Calculated properties

At the SevenNet-l3i5 (machine-learned potential) level, CrNi₅ intermetallic [P4/mmm] (remark: without LO-TO splitting) shows a top zone-centre optical mode of 285 cm^-1.
At the PBEsol level, Li₅CuO₄ (lithium copper oxide) [P1̄] (remark: without LO-TO splitting) shows a top zone-centre optical mode of 622 cm^-1.